{"formula": "NiSi(010) (MnP structure type) covered by a thin melt-quenched TiN overlayer", "case": "layer of 44 atoms per nm², mean of 2 samples, 114 Å² surface cell", "xc": "DFT-r2SCAN", "remark": "a learned potential made the layer", "mean Ni-N bond length between added atoms and the substrate [Å]": 2.06, "mean Ni-Ti bond length between added atoms and the substrate [Å]": 2.77, "mean Si-N bond length between added atoms and the substrate [Å]": 1.84, "mean Si-Ti bond length between added atoms and the substrate [Å]": 2.75}
{"formula": "Si-terminated (001) surface of MnP-type NiSi with one N adatom per supercell", "case": "cut with its top layer 0.59 Å above the next (Ni) layer, 103 Å² surface cell", "xc": "DFT-r2SCAN", "remark": "the bare face reconstructs in this cell", "mean Ni-N bond length between added atoms and the substrate [Å]": 2.04, "mean Si-N bond length between added atoms and the substrate [Å]": 1.71}